Computed values

1. silicon vacancy close to the Si(111)/SiO2 interface, Δz = 4.9 Å into Si from interface 1, site with coordination 4 (all Si): TASK (remark: one site in one model; a nearby site is lower; a lower state of another sort isn't counted; the same calculation in HSE06 missed its lab check) 0/-1 CTL with respect to the VBM of Si 0.70 eV
2. gas-phase dissociative ionization e⁻ + SbCl2(NMe2) → SbCl2 + NMe2⁺ (rearranged) + 2 e⁻: CCSD(T)//ωB97X-D3(BJ) (remark: not checked against measurements) reaction threshold energy from thermochemistry at 0 K 8.21 eV
3. amorphous InZnO_x (In/Zn = 1/1), Zn atom (bonded to 4 O at 1.96 to 2.00 Å) (the higher in coupling of 2 such), defect-free quenched configuration #6: LAK on r²SCAN geometries (remark: such values missed their lab check; a learned potential made the glass) ⁶⁷Zn NMR quadrupolar coupling parameter C_Q 21.9 MHz
4. C on O's site with added H near the interface of amorphous SiO2 on β-Ga2O3(-201), β-Ga2O3, d = 3.2 Å from interface 1: HISS (remark: one site in one model; the passivant doesn't stay bonded at the defect; its depth differs with its charge; not checked against measurements) H binding energy at fixed charge state q = -1 (free-atom reference, positive = bound) 4.08 eV, binding energy (positive if bound) relative to a free H atom (Fermi level at the CBM of β-Ga2O3) 1.60 eV
5. polar Pca2₁ phase of Hf0.5Zr0.5O2 with 6.25 cat.% Y and H on 3.12% of anion sites, stress-free, single Hf15Zr15Y2O62H2 special quasirandom structure, collective polarization reversal through the Pbcm intermediate with oxygen crossing the cation planes: r²SCAN+rVV10 (remark: this method missed its lab check; real films switch at far lower fields) intrinsic coercive field from the maximum slope of the switching path, forward 14.9 MV/cm, intrinsic switching field from the maximum slope of the energy path, backward 14.7 MV/cm
6. the gas-phase dissociation VHEt3 → VHEt2 + C2H5: B2GP-PLYP-D3(BJ)//ωB97X-D3(BJ) (remark: not checked against measurements) ΔE_diss(0 K) 1.95 eV
7. aqueous conversion of [Ce(C4H4O5)(H2O)6]⁺ (tricapped trigonal prismatic, doublet, ligand bound by 1 alcohol OH and 2 carboxyl O, protonated at coordinated alcohol O) to [Ce(C4H4O5)(H2O)7]⁺ (dodecahedral, doublet, ligand bound by 1 carboxyl O, protonated at alcohol O), balanced by liquid water; ligand, in any protonation state: L-malate: PBE0-D3(BJ)/SMD//B3LYP-D4 with no outer waters (remark: not checked against measurements) Gibbs energy change under standard-state conditions at 25 °C 4.3 kJ/mol
8. bare Ru(0001), band of the skeletal bend at CH bonded to two C, Pt and Ru (the lower in wavenumber of 2 such; one mode per cell) at the reacting site after the step Pt(MeCp)Me3 → C9H15Pt* + H* (Pt(MeCp)Me3 dissociates at a C-H bond of the ring's methyl), 1.0 nm² cell: rev-vdW-DF2 (remark: such values missed their lab check in r2SCAN+rVV10; the product may have lower forms) harm. freq. 453 cm-1
9. rock salt AlN with Mg on 25% of the cation sites and Sn on 25% of the cation sites, stress-free, one quasi-random Al24Mg12Sn12N48 cell: HSE06 on r²SCAN+rVV10 geometries (remark: this method missed its lab check) computed bandgap energy (counting any defect levels) 3.91 eV
10. a-InGaZnO (In:Ga:Zn = 1:2:1), O atom (bonded to 2 Ga and 1 Zn; to 2 Ga and 2 Zn without the defect; 3.46 Å from the defect) at an O vacancy with one H 3.3 Å away (charge -1; as H on metal; the missing O was bonded to 2 Ga and 1 Zn; the metals nearest to the vacant site are In at 1.5 Å, Ga at 1.8 Å, Zn at 2.1 Å, In at 3.2 Å and Ga at 3.3 Å): r2SCAN meta-GGA (remark: not checked against measurements; a learned potential made the glass; metals trap two of the electrons, and in HSE06 such forms are almost never as stable as charge +1; without the cell's charged background, about 0.2 eV higher per unit of positive charge; with the core hole its sign may differ) ΔEB(O 1s, initial state) with respect to the pristine-film O average -0.08 eV, initial-state ΔBE(O 1s) vs. the same atom without the defect -0.24 eV
11. amorphous InGaO_x (In/Ga = 1/1), metal with a share of the trapped electrons at an O vacancy (charge 0): LAK on r²SCAN geometries (remark: such values missed their lab check; a learned potential made the glass; some sites may ionize in a larger cell; some sites aren't minima in HSE06; some sites include a lasting rearrangement of the glass) site-averaged magnitude of the ⁷¹Ga NMR quadrupolar coupling C_Q (30 such Ga sites) 19.5 MHz, absolute ⁷¹Ga C_Q (lowest of 30 sites where that metal is Ga) 8.8 MHz, magnitude of the strongest ⁷¹Ga NMR quadrupolar coupling C_Q among 30 such Ga sites 40.0 MHz, ⁷¹Ga NMR C_Q magnitude spread (1σ, 30 sites where that atom is Ga) 5.8 MHz, mean magnitude of the ⁷¹Ga quadrupole coupling constant C_Q over the 24 sites bonded to 3 O 20.2 MHz, mean magnitude of the ⁷¹Ga quadrupole coupling constant C_Q over the 6 sites bonded to 4 O 16.7 MHz
12. TS for the gas-phase reaction of WF6 with Si(OH)(OSiH3)3 to give W(OH)F5 and SiF(OSiH3)3, singlet path; second reactant: a molecular model of a lone silanol; surface modeled: silica: ωB97X-D3(BJ) W···F separation in the bond undergoing cleavage 2.14 angstrom, W-F Mayer bond order (breaking bond) 0.43, Si···O separation in the bond undergoing cleavage 1.87 angstrom, Si-O Mayer bond order (breaking bond) 0.66, forming W–O bond length 2.02 angstrom, MBO(W···O) for the bond being formed 0.73
13. the aqueous cleavage of the Al-N bond of Al(OH)2(H2O)-NHAl(OH)2(H2O) (a cluster model of AlN) by NH3, 3 further explicit waters, etchant at 1 mol/L, a path on which the metal first binds the new group: LC-ωPBE-D3(BJ)/SMD//B3LYP-D4 (remark: this method missed its lab check; includes the metal's uptake of water; the metal may hold too few waters; forms with a further bridge, which can be much lower, were left out) Gibbs free energy of the intermediate (bond intact, new non-water ligand on the metal) relative to the separated reactants at 25 °C -14.9 kJ/mol, relative free energy of TS2 at 25 °C (Al-N cleavage, separated reactants taken as zero) 44.5 kJ/mol, Gibbs free energy of the product complex relative to the separated reactants at 25 °C -49.8 kJ/mol
14. Te-doped GaAlAs2 (P-4m2, 1.4×10²¹ cm⁻³, 6.25% of As sites substituted), ordered alloy supercell, periodic charge-neutral doping, pristine r2SCAN lattice constants, SOC not included: TASK on r²SCAN geometries (remark: the same calculation in HSE06 missed its lab check) rigid-band optical mass m*_opt along c of the undoped crystal at matched electron density 0.422 mₑ, free-carrier optical mass for light polarized perpendicular to c (rigid-band host, equal electron concentration) 0.364 mₑ
15. Ag (Fm-3m), substitutional In (Ag site) at the 1/2⟨110⟩ dislocation of edge character, Burgers vector b = 1/2⟨110⟩, ξ = ⟨112⟩, glide on (111), linear defect density of 1 per 9.9 Å: r²SCAN on PBEsol geometries (remark: this method missed its lab check) Eb to the dislocation, positive if attractive 0.12 eV
16. lone lead adatom on monolayer MoSe2: transition-state theory on PBEsol (remark: the same calculation in r2SCAN+rVV10 missed its lab check on barriers; the prefactor is assumed, and may be tenfold off) single-path hopping rate in the most favorable direction at 25 °C 1.3e+11 s⁻¹, single-path hopping rate in the most favorable direction at 100 °C 3.6e+11 s⁻¹
17. reaction Ti(N(CH3)2)3(Cp)* → Ti(N(CH3)2)3* + (Cp)* on Si-terminated C54-TiSi2(111) precovered with 13.2 H per nm², lateral cell area: 1.82 nm²: optB88-vdW//rev-vdW-DF2 (remark: the same calculation in rev-vdW-DF2 missed its lab check on clean surfaces' barriers; the surface itself rearranges; counts from the reactant's rearranged layer; the top may be too high, as its layer is in a higher form than the reactant's; the search may have missed a lower arrangement of the layer; may include a further rebuilding of the surface) transition-state energy relative to the gas-phase reactant 0.80 eV
18. amorphous GaZnO_x (Ga/Zn = 2/1), O atom (bonded to 2 Ga and 1 Zn; 3.21 Å from the defect) at interstitial H (charge +1; as a hydroxyl; nearest metals Ga at 2.4 Å, Ga at 2.4 Å, Ga at 2.6 Å, Ga at 2.9 Å and Ga at 2.9 Å): HSE06 on r²SCAN geometries (remark: such values missed their lab check; a learned potential made the glass; includes a lasting rearrangement of the glass) ¹⁷O NMR quadrupolar coupling parameter C_Q 5.86 MHz
19. amorphous In-Ga oxide (In:Ga = 1:5), O atom (bonded to 3 Ga at 1.87 to 1.94 Å), defect-free, quenched sample 5: r²SCAN with semicore states (remark: such values missed their lab check; a learned potential made the glass) ¹⁷O NMR quadrupolar coupling parameter C_Q 6.70 MHz
20. w-AlN, Zr incorporated on the Al sublattice complexed with Ti incorporated on the Al sublattice (Zr_Al–Ti_Al), charge -1, spin 1/2, about Cs symmetry, nucleus: Ti with 4 N at 2.01 to 2.09 Å, part of the defect, 2.66 Å from the atom with the most spin: HSE06 hybrid DFT (remark: not checked against measurements; the ground state is unsure) ⁴⁷Ti QCC -36.8 MHz, ηQ 0.08
21. CF2 adsorbed on bare Au(111), coverage 0.86 per nm², intact: vdW-DF2 (remark: the same calculation in r2SCAN+rVV10 missed its lab check; may include a relaxation of the slab itself; the real surface's reconstruction is left out) E_slab+ads − E_slab − E_ads,free -0.98 eV
22. amorphous Al2O3 on an amorphous In3GaZn2O8 substrate, Al atom (bonded to 3 O at 1.74 to 1.80 Å and 1 N at 1.80 Å; bonded to the added N; 0.4 Å into the amorphous Al2O3 from the interface) at an O vacancy with added N (charge -1; 0.1 Å into the amorphous In3GaZn2O8 from the interface) in a stack: r²SCAN ΔSCF on HSE06 geometries (remark: atoms' shifts narrowly missed their lab check; one small model of the interface; the frozen core made Al's shifts 12% off in test molecules) Al 2p chemical shift from the average binding energy in the bulk-like region of the amorphous Al2O3 in the absence of the defect -0.99 eV
23. cubic Y2O3 (Ia-3), Ni incorporated on the Y sublattice (Ni_Y), Y site, CN = 6 (O), d_avg = 2.28 Å, M = 2 μB (q = -1), 1 μB (q = -2), metastable at q = -1: r2SCAN meta-GGA (remark: such energies were too low in their lab check) vertical photoionization energy for electron emission from charge state -2 2.62 eV
24. clean GaAs(110) slab, Cl atom (bonded to Zr, and to Ga of the surface; one of 2 alike) of intact adsorbed ZrCl4, θ = 0.74 nm⁻²: r²SCAN+rVV10 d(Cl–Zr) 2.56 angstrom, Cl–Ga bond length to the surface 2.45 angstrom, vertical position with respect to the top non-H surface atom prior to adsorption 1.7 angstrom